1. Mo2C(101) grown on tetragonal ZrO2(101): r2SCAN+rVV10 (remark: this method failed a lab check: work of separation) separation work 1.90 J m-2
2. W(110) on N-ended Ta2N(−12−11) (ε-Fe2N structure): r2SCAN+rVV10 ideal work of separation (W_sep) 4.46 J m-2, work of adhesion (limited to the metal's work of cohesion) 4.46 J m-2, contact angle θ 82 deg, interlayer distance at the interface 1.34 angstrom
3. Pnma NaMgF3(001) on F-43m GaP(110): r2SCAN+rVV10 with HSE06 band edges band offset VBM(NaMgF3) − VBM(GaP) -6.10 eV, band offset CBM(NaMgF3) − CBM(GaP) 1.29 eV
4. LaCrO3(001) grown on SiC(110) [F-43m]: r2SCAN+rVV10 separation work 3.69 J m-2, minimum distance across the interface d_min 1.67 angstrom, interface dipole -1.77 eV
5. Ca on O-terminated diamond(001): r2SCAN with HSE06 band edges (remark: this method failed its lab check) n-type SBH 4.34 eV, p-type SBH 0.96 eV
6. Nb3Ge/ZnO(10-10): r²SCAN interface energy -0.07 J m-2
7. Fm-3m Au(111) on Fm-3m Ir2P(111): r2SCAN+rVV10 separation work 2.68 J m-2, minimum distance across the interface d_min 2.58 angstrom, work function of Au minus that of Ir2P 0.17 eV
8. Sc5Ge3(10-11) grown on TiGe2(111): r2SCAN+rVV10 separation work 2.51 J m-2, minimum distance across the interface d_min 2.46 angstrom, work function of Sc5Ge3 minus that of TiGe2 -1.13 eV
9. InSb/In0.875Ga0.125Sb on InAs0.0625Sb0.9375(001): HSE06 + spin-orbit coupling (remark: a layer has next to no gap) band offset CBM(In0.875Ga0.125Sb) − CBM(InSb) -0.070 eV, band offset VBM(InSb) − VBM(In0.875Ga0.125Sb) -0.005 eV, calculated E_g(InSb) 0.091 eV, calculated E_g(In0.875Ga0.125Sb) 0.017 eV
10. RhBi2 on Si(001): r²SCAN interface energy 0.38 J m-2
11. MoSi2(110)/1L InSe contact: r2SCAN+rVV10 with HSE06 band edges (remark: this method failed a lab check: a barrier's change between two contacts, against spectra) n-type SBH 0.232 eV, p-type SBH 2.18 eV
12. MoZr on an a-ZrO2 substrate: r²SCAN (remark: a learned potential made the glass; this method failed a lab check: effective work function on HfO₂) Φ_m,eff 3.798 eV